Relaxed structures from a DFT study of W at the Σ7 (321)[-111] symmetric tilt grain boundary in fcc Ir

They can include metastable forms and reference structures, such as a clean host or a free molecule. Learned potentials proposed many of the starting structures, and made any amorphous part.

A slab (Ir143W), relaxed in r2SCAN with the first 24 atoms held:
144
Lattice="8.8796 -4.1531 0 2.2199 8.3061 0 0 0 37.08" pbc="T T F"
Ir 4.966 -2.221 16.586
Ir 2.746 1.932 16.586
Ir 9.406 1.932 16.586
Ir 4.966 0.387 17.135
Ir 2.747 4.539 17.135
Ir 9.406 4.539 17.135
Ir 7.329 -0.869 17.655
Ir 5.109 3.284 17.655
Ir 2.889 7.437 17.655
Ir 0.492 1.646 18.005
Ir 7.152 1.646 18.005
Ir 4.932 5.799 18.005
Ir 6.042 -2.507 19.076
Ir 3.822 1.646 19.076
Ir 1.602 5.799 19.076
Ir 3.999 -0.869 19.426
Ir 1.779 3.284 19.426
Ir 8.438 3.284 19.426
Ir 1.636 0.387 19.946
Ir 8.297 0.386 19.946
Ir 6.076 4.539 19.946
Ir 8.296 -2.221 20.495
Ir 6.076 1.932 20.495
Ir 3.856 6.085 20.495
Ir 9.528 -1.605 6.497
Ir 7.308 2.548 6.497
Ir 5.088 6.701 6.497
Ir 2.791 1.036 6.934
Ir 9.451 1.036 6.934
Ir 7.231 5.189 6.934
Ir 4.992 -0.463 7.405
Ir 2.772 3.69 7.405
Ir 9.432 3.69 7.405
Ir 7.232 -1.943 7.845
Ir 5.012 2.21 7.845
Ir 2.792 6.363 7.845
Ir 0.529 0.702 8.302
Ir 7.189 0.702 8.302
Ir 4.969 4.855 8.302
Ir 2.76 -0.736 8.906
Ir 9.419 -0.736 8.906
Ir 7.2 3.417 8.906
Ir 5.005 -2.207 9.434
Ir 2.786 1.946 9.434
Ir 9.445 1.946 9.434
Ir 5.011 0.461 9.933
Ir 2.792 4.614 9.934
Ir 9.451 4.614 9.933
Ir 7.228 -1.016 10.425
Ir 5.008 3.137 10.425
Ir 2.788 7.29 10.425
Ir 0.548 1.647 10.957
Ir 7.208 1.647 10.957
Ir 4.988 5.8 10.957
Ir 2.768 0.162 11.447
Ir 9.428 0.162 11.447
Ir 7.208 4.315 11.447
Ir 4.998 -1.328 11.953
Ir 2.778 2.825 11.953
Ir 9.438 2.825 11.953
Ir 7.206 -2.828 12.494
Ir 4.986 1.325 12.494
Ir 2.766 5.478 12.494
Ir 0.561 -0.159 12.985
Ir 7.221 -0.158 12.985
Ir 5.001 3.995 12.985
Ir 9.441 -1.636 13.5
Ir 7.221 2.517 13.5
Ir 5.001 6.67 13.5
Ir 2.778 1.043 14.032
Ir 9.438 1.043 14.032
Ir 7.218 5.196 14.032
Ir 4.999 -0.442 14.543
Ir 2.779 3.711 14.543
Ir 9.439 3.711 14.543
Ir 7.206 -1.934 15.062
Ir 4.986 2.219 15.062
Ir 2.766 6.372 15.062
Ir 0.548 0.732 15.56
Ir 7.208 0.732 15.56
Ir 4.988 4.885 15.56
Ir 2.777 -0.742 16.06
Ir 9.437 -0.742 16.06
Ir 7.217 3.411 16.06
Ir 6.107 -0.742 21.02
Ir 3.888 3.413 21.018
Ir 10.546 3.412 21.018
Ir 3.877 0.732 21.52
Ir 1.658 4.888 21.521
Ir 8.315 4.886 21.519
Ir 1.662 2.222 22.026
Ir 8.317 2.221 22.02
Ir 6.096 6.373 22.019
Ir 1.668 -0.442 22.539
Ir 8.329 -0.442 22.539
Ir 6.108 3.712 22.533
Ir 8.33 -3.104 23.034
Ir 6.11 1.042 23.044
Ir 3.886 5.199 23.052
Ir 6.113 -1.637 23.584
Ir 3.896 2.52 23.582
Ir 10.549 2.517 23.582
Ir 3.891 -0.158 24.1
Ir 1.671 3.982 24.088
Ir 8.329 3.993 24.097
Ir 1.657 1.325 24.595
Ir 8.319 1.329 24.587
Ir 6.097 5.477 24.59
Ir 8.331 -1.327 25.137
Ir 6.093 2.824 25.113
Ir 3.885 6.978 25.128
Ir 6.104 0.164 25.633
Ir 3.879 4.321 25.64
Ir 10.541 4.312 25.63
Ir 6.101 -2.511 26.122
Ir 3.889 1.657 26.118
Ir 1.661 5.813 26.134
Ir 3.894 -1.02 26.656
Ir 1.675 3.133 26.665
Ir 8.357 3.144 26.67
Ir 8.342 0.489 27.138
Ir 6.144 4.606 27.147
Ir 1.662 0.451 27.15
Ir 6.119 1.947 27.649
Ir 8.335 -2.237 27.659
Ir 3.864 6.109 27.652
Ir 6.093 -0.736 28.171
Ir 3.875 3.416 28.177
W 10.546 3.436 28.262
Ir 1.641 4.874 28.748
Ir 3.856 0.701 28.75
Ir 8.317 4.859 28.772
Ir 8.342 2.209 29.212
Ir 6.107 6.371 29.229
Ir 1.681 2.192 29.259
Ir 1.655 -0.454 29.706
Ir 8.321 -0.448 29.657
Ir 6.104 3.697 29.669
Ir 3.91 5.194 30.138
Ir 8.357 -3.099 30.17
Ir 6.078 1.017 30.161
Ir 6.169 -1.577 30.584
Ir 3.978 2.537 30.577
Ir 10.638 2.524 30.61

A slab (Ir143W), relaxed in r2SCAN with the first 24 atoms held:
144
Lattice="8.8796 -4.1531 0 2.2199 8.3061 0 0 0 37.08" pbc="T T F"
Ir 4.966 -2.221 16.586
Ir 2.746 1.932 16.586
Ir 9.406 1.932 16.586
Ir 4.966 0.387 17.135
Ir 2.747 4.539 17.135
Ir 9.406 4.539 17.135
Ir 7.329 -0.869 17.655
Ir 5.109 3.284 17.655
Ir 2.889 7.437 17.655
Ir 0.492 1.646 18.005
Ir 7.152 1.646 18.005
Ir 4.932 5.799 18.005
Ir 6.042 -2.507 19.076
Ir 3.822 1.646 19.076
Ir 1.602 5.799 19.076
Ir 3.999 -0.869 19.426
Ir 1.779 3.284 19.426
Ir 8.438 3.284 19.426
Ir 1.636 0.387 19.946
Ir 8.297 0.386 19.946
Ir 6.076 4.539 19.946
Ir 8.296 -2.221 20.495
Ir 6.076 1.932 20.495
Ir 3.856 6.085 20.495
Ir 9.526 -1.605 6.496
Ir 7.306 2.548 6.496
Ir 5.086 6.701 6.496
Ir 2.789 1.036 6.933
Ir 9.449 1.036 6.933
Ir 7.229 5.189 6.933
Ir 4.989 -0.463 7.405
Ir 2.77 3.69 7.405
Ir 9.429 3.69 7.405
Ir 7.229 -1.944 7.844
Ir 5.009 2.209 7.844
Ir 2.789 6.362 7.844
Ir 0.527 0.702 8.301
Ir 7.187 0.702 8.302
Ir 4.967 4.855 8.302
Ir 2.757 -0.737 8.906
Ir 9.417 -0.737 8.905
Ir 7.197 3.417 8.905
Ir 5.003 -2.207 9.434
Ir 2.783 1.946 9.434
Ir 9.443 1.946 9.434
Ir 5.009 0.461 9.933
Ir 2.789 4.614 9.933
Ir 9.449 4.614 9.933
Ir 7.226 -1.017 10.425
Ir 5.006 3.136 10.425
Ir 2.786 7.289 10.425
Ir 0.546 1.647 10.956
Ir 7.206 1.647 10.956
Ir 4.986 5.8 10.956
Ir 2.766 0.162 11.446
Ir 9.426 0.162 11.446
Ir 7.206 4.315 11.446
Ir 4.996 -1.329 11.952
Ir 2.776 2.825 11.952
Ir 9.436 2.825 11.952
Ir 7.205 -2.829 12.494
Ir 4.985 1.324 12.494
Ir 2.765 5.477 12.494
Ir 0.56 -0.159 12.984
Ir 7.22 -0.159 12.985
Ir 5 3.994 12.984
Ir 9.44 -1.636 13.499
Ir 7.22 2.517 13.5
Ir 5 6.67 13.5
Ir 2.777 1.043 14.031
Ir 9.437 1.043 14.031
Ir 7.217 5.196 14.032
Ir 4.998 -0.442 14.543
Ir 2.778 3.711 14.542
Ir 9.438 3.711 14.543
Ir 7.205 -1.934 15.062
Ir 4.985 2.219 15.062
Ir 2.765 6.372 15.062
Ir 0.547 0.732 15.559
Ir 7.207 0.732 15.56
Ir 4.987 4.885 15.56
Ir 2.777 -0.742 16.06
Ir 9.437 -0.743 16.059
Ir 7.217 3.411 16.06
Ir 6.105 -0.742 21.023
Ir 3.888 3.41 21.021
Ir 10.546 3.414 21.018
Ir 3.879 0.732 21.522
Ir 1.668 4.887 21.525
Ir 8.321 4.887 21.524
Ir 1.654 2.219 22.022
Ir 8.314 2.221 22.018
Ir 6.095 6.373 22.016
Ir 1.666 -0.441 22.54
Ir 8.335 -0.43 22.512
Ir 6.111 3.71 22.535
Ir 3.889 5.195 23.048
Ir 8.326 -3.107 23.054
Ir 6.11 1.041 23.053
Ir 6.107 -1.64 23.588
Ir 3.889 2.516 23.588
Ir 10.548 2.503 23.57
Ir 3.893 -0.159 24.103
Ir 1.669 3.991 24.104
Ir 8.332 3.997 24.095
Ir 1.656 1.322 24.585
Ir 8.321 1.325 24.59
Ir 6.082 5.475 24.576
Ir 8.328 -1.331 25.139
Ir 6.111 2.827 25.133
Ir 3.887 6.979 25.133
Ir 6.1 0.162 25.635
Ir 3.895 4.327 25.631
Ir 10.539 4.325 25.638
Ir 6.126 -2.503 26.143
Ir 3.876 1.644 26.13
Ir 1.658 5.8 26.133
Ir 3.917 -1.026 26.659
Ir 1.65 3.122 26.666
Ir 8.338 3.16 26.65
Ir 1.66 0.467 27.148
Ir 8.342 0.454 27.152
Ir 6.119 4.619 27.152
Ir 6.117 1.944 27.649
Ir 3.893 6.1 27.65
W 8.337 -2.202 27.694
Ir 6.114 -0.752 28.184
Ir 3.866 3.411 28.174
Ir 10.521 3.439 28.172
Ir 3.835 0.717 28.789
Ir 1.641 4.829 28.799
Ir 8.298 4.873 28.77
Ir 1.68 2.205 29.226
Ir 8.338 2.221 29.223
Ir 6.112 6.374 29.232
Ir 1.65 -0.453 29.685
Ir 8.328 -0.474 29.691
Ir 6.098 3.683 29.681
Ir 8.337 -3.102 30.144
Ir 6.117 1.041 30.145
Ir 3.901 5.184 30.149
Ir 6.186 -1.593 30.596
Ir 10.635 2.514 30.573
Ir 4.012 2.554 30.599

A slab (Ir143W), relaxed in r2SCAN with the first 24 atoms held:
144
Lattice="8.8796 -4.1531 0 2.2199 8.3061 0 0 0 37.08" pbc="T T F"
Ir 4.966 -2.221 16.586
Ir 2.746 1.932 16.586
Ir 9.406 1.932 16.586
Ir 4.966 0.387 17.135
Ir 2.747 4.539 17.135
Ir 9.406 4.539 17.135
Ir 7.329 -0.869 17.655
Ir 5.109 3.284 17.655
Ir 2.889 7.437 17.655
Ir 0.492 1.646 18.005
Ir 7.152 1.646 18.005
Ir 4.932 5.799 18.005
Ir 6.042 -2.507 19.076
Ir 3.822 1.646 19.076
Ir 1.602 5.799 19.076
Ir 3.999 -0.869 19.426
Ir 1.779 3.284 19.426
Ir 8.438 3.284 19.426
Ir 1.636 0.387 19.946
Ir 8.297 0.386 19.946
Ir 6.076 4.539 19.946
Ir 8.296 -2.221 20.495
Ir 6.076 1.932 20.495
Ir 3.856 6.085 20.495
Ir 9.526 -1.605 6.497
Ir 7.306 2.548 6.497
Ir 5.086 6.701 6.497
Ir 2.789 1.036 6.933
Ir 9.448 1.036 6.934
Ir 7.228 5.189 6.934
Ir 4.989 -0.463 7.405
Ir 2.769 3.69 7.405
Ir 9.429 3.69 7.405
Ir 7.229 -1.944 7.844
Ir 5.009 2.209 7.845
Ir 2.789 6.363 7.845
Ir 0.527 0.702 8.301
Ir 7.186 0.702 8.301
Ir 4.967 4.855 8.302
Ir 2.757 -0.736 8.906
Ir 9.417 -0.736 8.906
Ir 7.197 3.417 8.906
Ir 5.003 -2.207 9.434
Ir 2.783 1.946 9.434
Ir 9.443 1.946 9.434
Ir 5.009 0.461 9.933
Ir 2.789 4.614 9.933
Ir 9.449 4.614 9.933
Ir 7.226 -1.017 10.425
Ir 5.006 3.136 10.425
Ir 2.786 7.29 10.425
Ir 0.546 1.647 10.956
Ir 7.206 1.647 10.956
Ir 4.986 5.8 10.956
Ir 2.766 0.162 11.446
Ir 9.426 0.162 11.446
Ir 7.206 4.315 11.446
Ir 4.996 -1.328 11.952
Ir 2.776 2.825 11.952
Ir 9.436 2.825 11.952
Ir 7.205 -2.829 12.494
Ir 4.984 1.324 12.494
Ir 2.765 5.477 12.494
Ir 0.56 -0.159 12.984
Ir 7.22 -0.159 12.984
Ir 5 3.994 12.984
Ir 9.44 -1.636 13.5
Ir 7.22 2.517 13.5
Ir 5 6.67 13.5
Ir 2.777 1.043 14.032
Ir 9.437 1.043 14.032
Ir 7.217 5.196 14.032
Ir 4.998 -0.442 14.543
Ir 2.778 3.711 14.543
Ir 9.438 3.711 14.543
Ir 7.205 -1.934 15.062
Ir 4.985 2.219 15.062
Ir 2.765 6.372 15.062
Ir 0.547 0.732 15.559
Ir 7.207 0.732 15.56
Ir 4.987 4.885 15.559
Ir 2.776 -0.742 16.06
Ir 9.436 -0.742 16.059
Ir 7.217 3.411 16.059
Ir 6.107 -0.742 21.021
Ir 3.886 3.411 21.024
Ir 10.546 3.412 21.02
Ir 3.876 0.732 21.52
Ir 1.657 4.882 21.522
Ir 8.315 4.884 21.521
Ir 1.654 2.218 22.02
Ir 8.313 2.218 22.019
Ir 6.095 6.37 22.018
Ir 1.672 -0.441 22.543
Ir 8.33 -0.441 22.54
Ir 6.109 3.709 22.539
Ir 6.106 1.041 23.045
Ir 8.325 -3.113 23.052
Ir 3.884 5.195 23.054
Ir 6.112 -1.64 23.579
Ir 3.888 2.516 23.584
Ir 10.551 2.524 23.561
Ir 3.892 -0.16 24.097
Ir 1.67 3.998 24.104
Ir 8.331 3.989 24.1
Ir 1.653 1.311 24.579
Ir 8.318 1.323 24.593
Ir 6.093 5.474 24.59
Ir 8.327 -1.332 25.128
Ir 6.104 2.82 25.133
Ir 3.885 6.971 25.137
Ir 6.085 0.155 25.622
Ir 3.88 4.309 25.639
Ir 10.537 4.31 25.644
Ir 6.098 -2.509 26.126
Ir 3.874 1.645 26.129
Ir 1.658 5.79 26.147
Ir 3.902 -1.011 26.65
Ir 1.678 3.147 26.659
Ir 8.335 3.131 26.662
Ir 1.678 0.461 27.153
Ir 8.355 0.459 27.153
Ir 6.118 4.609 27.151
Ir 8.331 -2.192 27.648
Ir 6.128 1.93 27.645
Ir 3.878 6.092 27.65
Ir 6.088 -0.736 28.171
Ir 3.856 3.419 28.179
Ir 10.523 3.399 28.194
Ir 3.849 0.703 28.775
W 1.661 4.866 28.834
Ir 8.295 4.85 28.782
Ir 1.667 2.231 29.235
Ir 8.329 2.194 29.215
Ir 6.126 6.364 29.223
Ir 1.651 -0.503 29.694
Ir 8.357 -0.463 29.682
Ir 6.081 3.697 29.677
Ir 8.34 -3.091 30.134
Ir 6.108 1.03 30.147
Ir 3.903 5.178 30.168
Ir 6.163 -1.595 30.58
Ir 3.964 2.543 30.588
Ir 10.635 2.494 30.612
